{"formula": "rock-salt MgS", "xc": "LAK", "calculated minimum direct band gap [eV]": 5.207}